Calculated properties

[r²SCAN+rVV10 with HSE06 band edges] tetragonal AlGaAs₂(112) [zincblende (110)]/hexagonal WS₂(0001) heterostructure: valence offset (film less substrate) = 0.0272 eV, conduction offset (film less substrate) = 0.273 eV
[r2SCAN meta-GGA] ZrCu2Al5 in I4/mmm (remark: the crystal is unstable): energy given off on taking up solid Al = 0.19 eV per Al atom
[r²SCAN+rVV10] rhombohedral YOF(0001) grown on tetragonal Sr₂ZnN₂(001): work of separation = 0.391 J/m², shortest distance across = 2.61 Å, interface dipole = 0.148 eV
[r²SCAN+rVV10 with HSE06 band edges] rhombohedral RbLaSe₂(0001)/trigonal CaI₂(0001) heterostructure: valence offset (film less substrate) = 3.69 eV, conduction offset (film less substrate) = 2.28 eV
[r²SCAN+rVV10 with HSE06 band edges] Fm-3m Cs2PtCl6(111) on Pbam Pb3O4(110): valence offset (film less substrate) = -1.81 eV, conduction offset (film less substrate) = -0.398 eV
[a dielectric-dependent hybrid with spin–orbit coupling] YInO₃/SrZrO₃ interface on BiScO₃(001) (remark: this method failed a lab check: barrier for electrons): electron barrier from the first layer into the second = 0.394 eV
[r2SCAN meta-GGA] Y2GaGe6 in C2/m, no spin: shear modulus = 33.1 GPa, Young's modulus = 87.2 GPa
[r²SCAN+rVV10] bct In(101) grown on monoclinic SrBi₂O₄(100) (remark: this method failed a lab check: work of separation): work of separation = 0.365 J/m²
[r²SCAN with hybrid band edges] GaN covered by a-Zr₀.₉Sn₀.₁O₂ (remark: a learned potential made the glass; this method failed a lab check: barrier for electrons): electron barrier = 0.950 eV
[r²SCAN+rVV10 with HSE06 band edges] Cmcm YSi(111) on P41212 TeO2(101) (remark: this method failed a lab check: a barrier's change between two metals on one substrate): electron barrier = 1.36 eV, hole barrier = 2.76 eV
[r²SCAN with HSE06 band edges] Cr₃Si/GaAs(001) metal-semiconductor junction (remark: this method failed a lab check: a barrier's change between two contacts on one III–V crystal; this method failed a lab check: a barrier's change between two nitrides or other such compounds on Si or Ge): electron barrier = 0.519 eV, hole barrier = 0.707 eV
[r²SCAN+rVV10 with HSE06 band edges] zinc-blende BN(110)/orthorhombic YF₃(010) heterostructure: valence offset (film less substrate) = 3.98 eV, conduction offset (film less substrate) = -0.538 eV
[HSE06 with spin–orbit coupling] AlAs/AlAs₁₋ₓPₓ (x = 0.5) interface on AlAs₀.₅P₀.₅(001): electron barrier from the first layer into the second = -0.0805 eV, hole barrier from the first layer into the second = 0.305 eV, theoretical first layer's gap = 1.84 eV, theoretical second layer's gap = 2.06 eV
[r2SCAN meta-GGA] monoclinic Sc₂OSe₂ in No. 12: volume = 20 Å³/atom
[r²SCAN+rVV10 with HSE06 band edges] P42/mnm TiO2(110) on Fm-3m GeTe(110), fit 2: valence offset (film less substrate) = -3.28 eV, conduction offset (film less substrate) = -0.191 eV
[r²SCAN+rVV10] Ag(001)/AlF₃(011̄2) (remark: this method failed a lab check: a work of adhesion's change between two substrates): work of separation = 0.360 J/m², work of adhesion (at most twice the metal's surface energy) = 0.364 J/m², contact angle = 136 degrees
[r²SCAN+rVV10] cubic CsAu(110) grown on orthorhombic AgCuS(110), fit 2: work of separation = 0.768 J/m², shortest distance across = 2.50 Å, interface dipole = -2.16 eV
[r²SCAN+rVV10] HfTe₂ contact to ML GaTe: unrelaxed work of separation = 0.243 J/m², spacing = 3.61 Å, work function of the contact = 4.89 eV, change of vacuum level on adding the sheet = -0.108 eV
[r²SCAN+rVV10] ferroelectric orthorhombic HfO₂(110) grown on chalcopyrite AgAlTe₂(110): work of separation = 1.08 J/m², shortest distance across = 1.69 Å, interface dipole = -1.86 eV
[r²SCAN+rVV10] chalcopyrite AgAlTe₂(101) grown on orthorhombic Ca₃SiO(100): work of separation = 1.24 J/m², shortest distance across = 2.47 Å, interface dipole = 2.45 eV
[r²SCAN+rVV10] orthorhombic GeSe(100) grown on monoclinic La₂Si₂O₇(001): work of separation = 0.625 J/m², shortest distance across = 1.94 Å, interface dipole = 1.38 eV
[a dielectric-dependent hybrid with spin–orbit coupling] KₓNa₁₋ₓNbO₃ (x = 0.5)/SrZrO₃ interface on SrSnO₃(001) (remark: this method failed a lab check: barrier for electrons): electron barrier from the first layer into the second = 2.35 eV
[r²SCAN+rVV10] Fm-3m PaN(111) on Pbcn W2C(101): work of separation = 4.46 J/m², shortest distance across = 2.42 Å, contact potential = -1.28 eV
[r²SCAN+rVV10] pyrochlore La₂Sn₂O₇(100) grown on orthorhombic ZnAs(100): work of separation = 0.918 J/m², shortest distance across = 1.93 Å, interface dipole = -0.0154 eV